{"formula": "clean Cu(111) vs. amorphous SiO2 with 4.1 OH/nm²", "case": "initial uptake of tetrakis(dimethylamido)hafnium after the inhibitor butylphosphonic acid (100 Pa; a full layer wherever it stays), precursor supplied at 10 Pa", "xc": "transition-state theory on rev-vdW-DF2//r2SCAN+rVV10 (no better than guessing on published processes)", "remark": "this method missed its lab check on sticking probabilities; first steps on ideal surfaces, not a film's selectivity; one patch of a glass that a learned potential made; the slab has a lower form; this approach missed its lab check on selectivity; uptake on Cu(111) may be too low; uptake on SiO2 is rough", "log10 of the Cu(111)/SiO2 uptake rate ratio at 150 °C": -31.4, "log10 of the Cu(111)/SiO2 uptake rate ratio at 250 °C": -25.5, "log10 of the Cu(111)/SiO2 uptake rate ratio at 350 °C": -21.5}